Relaxed structures from a DFT study of Al on Si's site at the perfect screw dislocation in Si (Fd-3m)

They can include metastable forms and reference structures, such as a clean host or a free molecule. Learned potentials proposed many of the starting structures, and made any amorphous part.

The defect in the dipole's cell (AlSi575, charge +1), relaxed in r2SCAN:
576
Lattice="20.3435 -18.8596 1.9249 19.8426 18.8596 -1.9245 0 0 15.3992" pbc="T T T"
Si 28.892 9.812 -0.951
Si 13.283 8.965 -0.694
Si 26.656 9.073 -0.732
Si 13.277 6.608 -0.626
Si 15.502 9.773 -0.555
Si 24.411 13.011 -0.576
Si 17.763 5.877 -0.462
Si 24.442 5.925 -0.531
Si 19.981 6.682 -0.451
Si 19.973 9.041 -0.496
Si 22.195 9.845 -0.537
Si 15.501 12.133 -0.525
Si 22.187 12.205 -0.486
Si 17.719 12.935 -0.448
Si 17.79 3.521 -0.318
Si 17.698 15.292 -0.316
Si 19.909 16.106 -0.295
Si 13.567 -0.452 0.05
Si 15.731 0.362 -0.026
Si 39.056 0.386 0.006
Si 19.85 18.459 -0.045
Si 5.595 0.442 0.081
Si 24.654 -3.502 0.395
Si 13.501 -2.813 0.364
Si 28.758 0.544 0.368
Si 5.485 2.786 0.36
Si 34.539 3.493 0.4
Si 26.872 -2.691 0.531
Si 32.339 2.668 0.534
Si 11.316 -3.702 0.647
Si 7.716 3.51 0.611
Si 11.306 -6.022 0.724
Si 7.709 5.884 0.705
Si 29.147 -6.669 0.833
Si 30.018 6.666 0.852
Si 30.022 9.026 0.926
Si 9.053 -6.688 1.047
Si 9.926 9.014 0.968
Si 9.924 6.651 1.051
Si 31.367 -5.912 1.188
Si 27.762 6.011 1.181
Si 12.163 9.751 1.194
Si 25.546 9.851 1.24
Si 31.353 -3.544 1.261
Si 27.758 3.693 1.257
Si 14.409 5.842 1.343
Si 25.543 12.216 1.3
Si 6.761 -2.664 1.379
Si 12.201 2.677 1.35
Si 16.63 6.644 1.439
Si 23.325 6.706 1.404
Si 16.624 9.003 1.386
Si 23.318 9.066 1.371
Si 18.845 9.806 1.429
Si 14.379 12.912 1.39
Si 4.543 -3.485 1.499
Si 33.578 -2.796 1.524
Si 25.574 2.791 1.533
Si 14.422 3.483 1.494
Si 21.105 5.904 1.48
Si 18.837 12.164 1.471
Si 21.055 12.969 1.461
Si 10.282 -0.55 1.606
Si 18.916 2.736 1.638
Si 21.128 3.546 1.616
Si 21.028 15.324 1.603
Si 33.505 -0.446 1.822
Si 25.482 0.43 1.848
Si 23.323 -0.38 1.926
Si 2.196 0.418 1.905
Si 12.401 0.353 1.885
Si 18.986 0.384 1.905
Si 35.718 0.357 1.925
Si 16.78 -0.431 1.955
Si 6.675 -0.339 2.028
Si 19.158 -16.12 2.184
Si 21.368 -15.305 2.204
Si 21.282 -3.537 2.21
Si 16.831 -2.786 2.19
Si 21.349 -12.948 2.337
Si 19.092 -6.695 2.343
Si 14.619 -3.588 2.294
Si 23.491 -2.723 2.256
Si 35.663 2.705 2.273
Si 4.36 3.576 2.286
Si 16.891 -12.21 2.379
Si 23.567 -12.145 2.411
Si 16.882 -9.853 2.431
Si 23.568 -9.787 2.443
Si 19.101 -9.052 2.387
Si 14.631 -5.945 2.426
Si 21.309 -5.892 2.353
Si 14.673 -13.01 2.475
Si 25.795 -6.624 2.511
Si 10.152 -2.774 2.515
Si 12.414 -9.093 2.629
Si 25.787 -8.98 2.58
Si 12.416 -6.743 2.635
Si 28.044 -3.487 2.571
Si 31.163 3.49 2.564
Si 28.03 -5.856 2.699
Si 8.811 2.867 2.657
Si 31.155 5.851 2.707
Si 28.778 0.587 2.839
Si 8.708 0.562 2.933
Si 28.894 9.828 2.905
Si 7.934 -5.868 3.038
Si 11.058 5.847 3.042
Si 32.512 -6.76 3.106
Si 28.912 2.89 3.104
Si 26.66 9.081 3.147
Si 7.944 -3.498 3.156
Si 30.254 -2.768 3.204
Si 11.058 3.481 3.186
Si 13.283 6.627 3.231
Si 26.659 6.726 3.162
Si 13.28 8.987 3.163
Si 24.439 5.933 3.328
Si 15.503 9.779 3.297
Si 22.191 9.838 3.31
Si 15.497 12.138 3.326
Si 24.407 13.001 3.264
Si 34.708 -3.588 3.44
Si 17.756 5.87 3.385
Si 19.976 6.676 3.396
Si 19.97 9.035 3.351
Si 22.186 12.197 3.36
Si 17.716 12.94 3.404
Si 36.922 -2.785 3.549
Si 3.393 -2.716 3.48
Si 15.563 2.697 3.474
Si 17.779 3.511 3.527
Si 24.457 3.576 3.454
Si 17.693 15.298 3.538
Si 22.246 2.769 3.563
Si 19.904 16.108 3.56
Si 26.754 -0.334 3.722
Si 3.241 -0.376 3.821
Si 36.89 -0.429 3.794
Si 15.603 0.354 3.833
Si 22.276 0.418 3.836
Si 39.091 0.385 3.84
Si 19.841 18.46 3.834
Si 13.377 -0.458 3.933
Si 20.092 -0.401 3.861
Si 5.406 0.437 3.899
Si 32.502 0.357 3.857
Si 22.494 -16.091 4.104
Si 18.034 -15.343 4.144
Si 17.952 -3.567 4.129
Si 20.162 -2.754 4.107
Si 30.378 -0.544 4.126
Si 24.642 -3.483 4.239
Si 13.488 -2.804 4.213
Si 5.472 2.796 4.212
Si 18.012 -12.985 4.284
Si 24.688 -12.929 4.338
Si 20.23 -12.178 4.273
Si 20.225 -9.819 4.313
Si 15.756 -6.724 4.339
Si 22.442 -6.654 4.3
Si 17.974 -5.924 4.263
Si 34.522 3.486 4.256
Si 13.542 -12.239 4.443
Si 15.759 -9.082 4.372
Si 22.446 -9.014 4.355
Si 24.664 -5.847 4.395
Si 26.861 -2.662 4.357
Si 32.301 2.68 4.4
Si 26.91 -12.147 4.509
Si 13.54 -9.886 4.51
Si 26.912 -9.792 4.519
Si 11.256 -3.527 4.462
Si 7.656 3.685 4.497
Si 11.265 -5.902 4.56
Si 7.669 6.004 4.57
Si 29.15 -6.683 4.686
Si 30.02 6.656 4.695
Si 29.141 -9.042 4.765
Si 9.93 9.024 4.819
Si 30.019 9.018 4.772
Si 9.049 -6.668 4.905
Si 9.921 6.666 4.896
Si 31.402 -6.02 5.011
Si 27.799 5.902 5.041
Si 31.41 -3.698 5.076
Si 27.809 3.534 5.134
Si 12.16 9.771 5.063
Si 25.53 9.877 5.091
Si 6.771 -2.696 5.2
Si 12.212 2.647 5.228
Si 14.409 5.827 5.192
Si 16.626 9 5.235
Si 23.312 9.069 5.223
Si 25.528 12.23 5.155
Si 14.381 12.913 5.248
Si 4.549 -3.501 5.337
Si 14.432 3.464 5.349
Si 21.097 5.909 5.331
Si 16.63 6.638 5.29
Si 23.315 6.71 5.257
Si 18.848 9.804 5.278
Si 18.842 12.164 5.318
Si 21.062 12.972 5.309
Si 33.596 -2.812 5.373
Si 25.582 2.789 5.381
Si 21.038 15.33 5.449
Si 8.688 0.532 5.454
Si 18.907 2.738 5.485
Si 21.118 3.552 5.465
Si 33.659 -0.451 5.696
Si 6.57 -0.372 5.733
Si 18.962 0.385 5.736
Si 25.67 0.441 5.66
Si 16.775 -0.434 5.761
Si 23.451 -0.371 5.759
Si 2.201 0.416 5.807
Si 35.827 0.359 5.769
Si 12.297 0.322 5.881
Si 19.169 -16.122 6.031
Si 16.823 -2.785 6.031
Si 21.379 -15.312 6.051
Si 14.613 -3.593 6.139
Si 21.292 -3.528 6.063
Si 23.506 -2.715 6.114
Si 35.676 2.701 6.115
Si 4.358 3.576 6.143
Si 21.356 -12.955 6.186
Si 16.884 -12.212 6.232
Si 19.101 -9.05 6.239
Si 19.096 -6.692 6.196
Si 21.315 -5.885 6.205
Si 14.664 -13.015 6.333
Si 23.574 -12.153 6.261
Si 16.88 -9.853 6.283
Si 23.568 -9.796 6.292
Si 14.63 -5.949 6.268
Si 25.794 -9.012 6.423
Si 12.407 -6.731 6.439
Si 25.79 -6.65 6.356
Si 28.011 -3.5 6.397
Si 8.819 2.754 6.364
Si 31.126 3.48 6.44
Si 12.408 -9.089 6.452
Si 28.014 -5.866 6.542
Si 10.162 -2.884 6.508
Si 30.359 -0.579 6.646
Si 31.136 5.849 6.561
Si 10.263 -0.578 6.784
Si 28.891 9.816 6.75
Si 7.917 -5.862 6.897
Si 30.259 -2.887 6.921
Si 11.041 5.844 6.884
Si 32.505 -6.735 6.994
Si 7.913 -3.497 7.036
Si 11.027 3.476 7.007
Si 26.652 6.735 6.966
Si 13.285 8.96 7.004
Si 26.654 9.082 6.971
Si 28.911 2.769 7.068
Si 13.278 6.605 7.073
Si 15.502 9.772 7.145
Si 24.41 13.012 7.126
Si 17.763 5.877 7.239
Si 24.439 5.93 7.17
Si 19.973 9.041 7.205
Si 22.194 9.845 7.164
Si 15.501 12.132 7.177
Si 22.187 12.205 7.214
Si 34.708 -3.591 7.3
Si 3.413 -2.719 7.323
Si 15.581 2.705 7.335
Si 24.454 3.573 7.301
Si 19.981 6.682 7.251
Si 17.719 12.934 7.252
Si 36.918 -2.784 7.407
Si 22.241 2.769 7.403
Si 17.79 3.521 7.383
Si 17.698 15.291 7.386
Si 19.909 16.105 7.405
Si 32.392 0.316 7.571
Si 22.283 0.414 7.639
Si 3.374 -0.375 7.681
Si 20.079 -0.401 7.687
Si 26.655 -0.373 7.693
Si 36.878 -0.433 7.682
Si 15.731 0.362 7.677
Si 39.064 0.386 7.706
Si 19.853 18.459 7.656
Si 13.567 -0.452 7.752
Si 5.597 0.441 7.781
Si 28.77 0.544 7.946
Si 22.491 -16.089 7.965
Si 18.041 -15.34 7.988
Si 17.945 -3.563 7.976
Si 20.156 -2.753 7.954
Si 18.015 -12.984 8.131
Si 20.232 -12.179 8.118
Si 17.966 -5.921 8.112
Si 24.648 -3.502 8.092
Si 13.502 -2.812 8.065
Si 5.486 2.786 8.06
Si 34.522 3.465 8.095
Si 24.69 -12.928 8.198
Si 20.226 -9.821 8.161
Si 15.752 -9.083 8.223
Si 22.446 -9.018 8.202
Si 15.747 -6.723 8.19
Si 22.441 -6.661 8.15
Si 24.663 -5.861 8.243
Si 26.867 -2.696 8.233
Si 32.303 2.643 8.221
Si 13.526 -12.232 8.295
Si 11.316 -3.701 8.348
Si 7.716 3.51 8.31
Si 26.905 -12.129 8.407
Si 13.525 -9.867 8.357
Si 26.91 -9.778 8.396
Si 11.306 -6.02 8.424
Si 7.709 5.884 8.404
Si 29.147 -6.672 8.533
Si 29.144 -9.035 8.617
Si 30.018 6.667 8.553
Si 30.022 9.027 8.627
Si 9.053 -6.685 8.748
Si 9.926 9.015 8.668
Si 9.924 6.651 8.75
Si 31.366 -5.913 8.873
Si 27.758 3.686 8.949
Si 27.764 6.005 8.874
Si 12.163 9.753 8.887
Si 25.546 9.853 8.944
Si 31.355 -3.544 8.959
Si 14.408 5.843 9.044
Si 25.543 12.217 9.003
Si 6.761 -2.664 9.08
Si 12.201 2.678 9.051
Si 16.63 6.644 9.14
Si 23.325 6.708 9.107
Si 16.624 9.003 9.086
Si 23.318 9.067 9.072
Si 18.845 9.806 9.129
Si 14.377 12.915 9.09
Si 4.542 -3.484 9.2
Si 33.582 -2.805 9.225
Si 25.572 2.793 9.229
Si 14.422 3.484 9.195
Si 21.105 5.905 9.182
Si 18.836 12.164 9.172
Si 21.054 12.969 9.162
Si 10.282 -0.55 9.306
Si 18.918 2.737 9.34
Si 21.129 3.546 9.319
Si 21.026 15.324 9.304
Si 33.485 -0.458 9.516
Si 25.505 0.432 9.541
Si 23.34 -0.38 9.617
Si 2.198 0.418 9.605
Si 12.4 0.353 9.586
Si 18.987 0.384 9.61
Si 35.706 0.354 9.607
Si 16.781 -0.431 9.658
Si 6.675 -0.338 9.729
Si 19.159 -16.121 9.886
Si 21.368 -15.305 9.904
Si 21.284 -3.537 9.909
Si 16.832 -2.785 9.891
Si 21.349 -12.949 10.037
Si 19.091 -6.699 10.042
Si 14.619 -3.588 9.995
Si 23.495 -2.723 9.957
Si 35.655 2.699 9.972
Si 4.361 3.575 9.986
Si 16.88 -12.223 10.079
Si 23.566 -12.147 10.111
Si 16.876 -9.862 10.13
Si 23.567 -9.789 10.143
Si 19.097 -9.057 10.087
Si 14.631 -5.945 10.127
Si 21.309 -5.893 10.052
Si 14.658 -13.029 10.172
Si 25.794 -6.628 10.211
Si 10.152 -2.773 10.216
Si 12.415 -9.093 10.329
Si 25.786 -8.983 10.279
Si 12.416 -6.743 10.335
Si 28.046 -3.497 10.27
Si 31.157 3.474 10.267
Si 28.028 -5.863 10.399
Si 28.812 0.556 10.437
Si 8.811 2.868 10.357
Si 31.153 5.84 10.404
Si 8.708 0.563 10.634
Si 28.895 9.826 10.606
Si 7.934 -5.867 10.739
Si 11.057 5.85 10.742
Si 32.511 -6.759 10.797
Si 28.91 2.854 10.784
Si 26.663 9.073 10.847
Si 7.944 -3.497 10.857
Si 30.256 -2.778 10.888
Si 11.058 3.483 10.886
Si 13.282 6.632 10.93
Si 26.667 6.714 10.862
Si 13.277 8.994 10.862
Si 24.443 5.931 11.028
Si 15.502 9.781 10.996
Si 22.191 9.838 11.011
Si 15.494 12.139 11.027
Si 24.407 13.001 10.965
Si 17.756 5.87 11.086
Si 19.976 6.676 11.097
Si 19.969 9.035 11.052
Si 22.185 12.198 11.061
Si 17.713 12.941 11.103
Si 34.702 -3.586 11.152
Si 36.918 -2.786 11.249
Si 3.392 -2.716 11.181
Si 15.564 2.698 11.175
Si 17.779 3.511 11.228
Si 24.463 3.574 11.156
Si 17.69 15.299 11.238
Si 22.252 2.768 11.263
Si 19.901 16.109 11.26
Si 26.791 -0.339 11.401
Si 3.24 -0.376 11.522
Si 36.877 -0.43 11.487
Si 15.603 0.354 11.534
Si 22.297 0.416 11.535
Si 39.081 0.384 11.533
Si 19.832 18.46 11.531
Si 13.377 -0.458 11.633
Si 20.107 -0.401 11.56
Si 32.48 0.334 11.551
Si 5.405 0.437 11.599
Si 22.495 -16.092 11.804
Si 18.027 -15.347 11.842
Si 17.955 -3.568 11.829
Si 20.166 -2.754 11.808
Si 30.348 -0.562 11.759
Si 24.652 -3.484 11.939
Si 13.488 -2.804 11.913
Si 5.472 2.796 11.912
Si 18.007 -12.989 11.983
Si 24.688 -12.93 12.037
Si 20.227 -12.18 11.971
Si 20.223 -9.821 12.013
Si 15.757 -6.726 12.038
Si 22.442 -6.655 12
Si 17.975 -5.925 11.962
Si 34.512 3.476 11.957
Si 13.539 -12.247 12.143
Si 15.758 -9.086 12.071
Si 22.444 -9.016 12.054
Si 24.664 -5.849 12.095
Si 26.873 -2.667 12.06
Si 32.293 2.659 12.103
Si 26.91 -12.148 12.208
Si 13.54 -9.891 12.208
Si 26.911 -9.794 12.219
Si 11.256 -3.527 12.162
Si 7.656 3.686 12.197
Si 11.266 -5.903 12.26
Si 7.669 6.005 12.27
Si 29.15 -6.683 12.388
Si 30.024 6.645 12.396
Si 29.139 -9.042 12.464
Si 9.929 9.027 12.519
Si 30.02 9.01 12.47
Si 9.049 -6.669 12.606
Si 9.92 6.669 12.596
Si 31.405 -6.023 12.702
Si 27.808 5.876 12.737
Si 31.402 -3.708 12.777
Si 27.824 3.499 12.84
Si 12.158 9.777 12.764
Si 25.532 9.873 12.789
Si 6.771 -2.696 12.9
Si 12.211 2.648 12.928
Si 14.408 5.831 12.892
Si 16.625 9.001 12.934
Si 23.313 9.067 12.922
Si 25.529 12.227 12.854
Si 14.378 12.917 12.948
Si 4.548 -3.501 13.038
Si 14.43 3.467 13.048
Si 21.099 5.907 13.03
Si 16.629 6.639 12.989
Si 23.318 6.708 12.957
Si 18.847 9.805 12.977
Si 18.84 12.165 13.017
Si 21.061 12.972 13.009
Si 33.581 -2.801 13.08
Si 25.589 2.783 13.081
Si 21.037 15.331 13.148
Si 8.687 0.532 13.155
Si 18.91 2.737 13.184
Si 21.122 3.55 13.164
Si 6.569 -0.371 13.433
Si 33.639 -0.436 13.416
Si 18.968 0.384 13.432
Si 25.71 0.438 13.358
Si 16.779 -0.434 13.459
Si 23.48 -0.372 13.458
Si 2.194 0.416 13.505
Si 35.814 0.357 13.462
Si 12.296 0.322 13.58
Si 19.165 -16.125 13.73
Si 21.374 -15.315 13.749
Si 16.825 -2.786 13.73
Si 14.614 -3.594 13.838
Si 21.298 -3.527 13.763
Si 23.515 -2.716 13.813
Si 35.674 2.7 13.816
Si 4.356 3.575 13.842
Si 21.353 -12.959 13.885
Si 16.881 -12.216 13.931
Si 19.1 -9.051 13.939
Si 19.096 -6.692 13.896
Si 21.316 -5.885 13.904
Si 14.66 -13.024 14.033
Si 23.57 -12.158 13.96
Si 16.879 -9.856 13.983
Si 23.563 -9.802 13.991
Si 14.63 -5.95 13.967
Si 25.787 -9.023 14.124
Si 12.407 -6.734 14.137
Si 25.782 -6.665 14.055
Si 28.014 -3.523 14.101
Si 8.819 2.755 14.064
Si 12.408 -9.093 14.151
Si 27.998 -5.879 14.242
Si 10.161 -2.884 14.207
Si 31.125 3.46 14.153
Al 30.344 -0.561 14.328
Si 31.137 5.834 14.263
Si 10.262 -0.578 14.483
Si 7.917 -5.863 14.596
Si 30.251 -2.937 14.624
Si 11.041 5.845 14.584
Si 32.5 -6.727 14.696
Si 7.913 -3.497 14.735
Si 11.027 3.477 14.707
Si 26.659 6.723 14.662
Si 28.909 2.746 14.8
Si 34.702 -3.587 14.999
Si 3.412 -2.718 15.023
Si 15.58 2.705 15.032
Si 24.459 3.568 15
Si 36.913 -2.782 15.107
Si 22.244 2.767 15.103
Si 22.293 0.411 15.333
Si 32.415 0.356 15.322
Si 3.371 -0.374 15.38
Si 20.085 -0.401 15.383
Si 26.664 -0.361 15.421
Si 36.867 -0.43 15.38
Si 22.488 -16.09 15.664
Si 18.038 -15.34 15.686
Si 17.946 -3.563 15.675
Si 20.158 -2.753 15.651
Si 18.016 -12.984 15.83
Si 20.232 -12.179 15.817
Si 17.967 -5.921 15.811
Si 24.689 -12.929 15.897
Si 20.225 -9.821 15.861
Si 15.752 -9.083 15.922
Si 22.445 -9.019 15.902
Si 15.747 -6.724 15.889
Si 22.441 -6.661 15.851
Si 24.662 -5.861 15.941
Si 13.525 -12.237 15.996
Si 26.904 -12.129 16.107
Si 13.524 -9.87 16.056
Si 26.909 -9.779 16.096
Si 29.144 -9.032 16.318
